DFT results

## Cr1 Se2 (space group Pa-3, no. 205), in the unit cell of CrS2
DFT-HSE06 results
net spin moment: 0.70 μ_B/atom

## In4 S3 Se1 (space group Cm, no. 8)
PET-OMAD-S+D3(BJ) (machine-learned potential) results
lowest optical-branch frequency at the BZ center (negative for an imaginary mode): 42.08 cm-1